amorphous Zr28Hf27La23Ti22 oxide by r2SCAN+rVV10 (remark: a learned potential made the glass) -> specific heat capacity in the harmonic approximation at 100 K 0.157 J/g·K, specific heat capacity in the harmonic approximation at 150 K 0.238 J/g·K, specific heat capacity in the harmonic approximation at 200 K 0.300 J/g·K, specific heat capacity in the harmonic approximation at 250 K 0.345 J/g·K, specific heat capacity in the harmonic approximation at 300 K 0.378 J/g·K, specific heat capacity in the harmonic approximation at 400 K 0.419 J/g·K
amorphous 58ZnO·42SnO$_{2}$ by r2SCAN+rVV10 (remark: a learned potential made the glass) -> ρ 6.22 g cm⁻³
a-Sr$_{0.49}$Si$_{0.35}$La$_{0.1}$Y$_{0.06}$O$_{0.903}$N$_{0.351}$ by DFT-r2SCAN (remark: a learned potential made the glass) -> formation energy per atom -2.639 eV per atom
amorphous Si59La22Sr19 oxide by a learned potential -> ρ 3.715 g cm⁻³, total atom concentration 66.439 atoms/nm³, average cation coordination number 5.232
a-Ge$_{30}$P$_{10}$Se$_{20}$S$_{40}$ by r2SCAN+rVV10 (remark: a learned potential made the glass; this method failed its lab check; its conductivities tend to be low) -> AF thermal conductivity at 100 K 0.166 W/m·K, AF thermal conductivity at 150 K 0.183 W/m·K, AF thermal conductivity at 200 K 0.191 W/m·K, AF thermal conductivity at 250 K 0.195 W/m·K, AF thermal conductivity at 400 K 0.201 W/m·K, AF thermal conductivity at 500 K 0.202 W/m·K
a-Si$_{36.36}$N$_{18.18}$O$_{45.45}$, C$_{\mathrm{i}}$, site-averaged by DFT-HSE06 (remark: this method failed its lab check in oxides; a learned potential made the glass; HSE06 spreads holes too much in silica) -> transition level ε(+/2+) measured from the VBM 1.42 eV, transition level ε(+/2+) measured down from the CBM 4.03 eV, transition level ε(0/+) measured from the VBM 1.33 eV, transition level ε(0/+) measured down from the CBM 4.13 eV, transition level ε(-/0) measured from the VBM 3.78 eV, transition level ε(-/0) measured down from the CBM 1.67 eV
amorphous HfAl2O5, interstitial N, mean over sites by DFT-r2SCAN (remark: the same calculation in HSE06 failed its lab check; a learned potential made the glass) -> transition level ε(0/+) measured from the VBM 1.04 eV, transition level ε(-/0) measured from the VBM 1.58 eV, transition level ε(2-/-) measured from the VBM 2.55 eV, transition level ε(3-/2-) measured from the VBM 2.09 eV, transition level ε(-/+) measured from the VBM 1.31 eV, transition level ε(3-/-) measured from the VBM 2.32 eV
amorphous 60ZrO$_{2}$·27SiO$_{2}$·13SrO by r2SCAN+rVV10 (remark: a learned potential made the glass; this method failed its lab check; its conductivities tend to be low) -> diffuson thermal conductivity (Allen-Feldman) at 300 K 0.818 W/m·K, 300 K thermal diffusivity 0.362 mm²/s
a-Si$_{0.69}$Al$_{0.31}$O$_{0.487}$N$_{0.905}$ by r2SCAN+rVV10 (remark: a learned potential made the glass) -> specific heat capacity in the harmonic approximation at 100 K 0.186 J/g·K, specific heat capacity in the harmonic approximation at 150 K 0.343 J/g·K, specific heat capacity in the harmonic approximation at 200 K 0.488 J/g·K, specific heat capacity in the harmonic approximation at 250 K 0.613 J/g·K, specific heat capacity in the harmonic approximation at 300 K 0.717 J/g·K, specific heat capacity in the harmonic approximation at 400 K 0.872 J/g·K
amorphous 62.4SiO$_{2}$·27.4Y$_{2}$O$_{3}$·10.2MgO by DFT-HSE06 (remark: a learned potential made the glass) -> calculated bandgap with tail states 5.720 eV
amorphous 10.8La$_{2}$O$_{3}$·8.2Ta$_{2}$O$_{5}$·7.6Bi$_{2}$O$_{3}$·73.4TeO$_{2}$ by r2SCAN+rVV10 (remark: a learned potential made the glass) -> ρ 6.297 g cm⁻³, E-modulus 52.259 GPa, average cation coordination number 4.930, mean bond distance 2.155 Å, formation energy per atom -1.872 eV per atom
amorphous As28Te65Se7 by r2SCAN+rVV10 (remark: a learned potential made the glass) -> ρ 5.37 g cm⁻³